Calculated properties

α-Ge, substitutional Al impurity neighboring a H interstitial, at the measured lattice, charge 0 by r2SCAN -> Ge Bader charge (one atom, 2.4 Å from the defect center) 0.23 e, Ge Bader charge (one atom, 2.6 Å from the defect center) -0.50 e, 2-atom average of the Ge net atomic charge (Bader) at 2.8 Å from the defect center -0.54 e, 2-atom average of the Ge net atomic charge (Bader) at 3.7 Å from the defect center 0.00 e, Ge Bader charge (one atom, 3.8 Å from the defect center) 0.00 e, 2-atom average of the Ge net atomic charge (Bader) at 3.9 Å from the defect center 0.01 e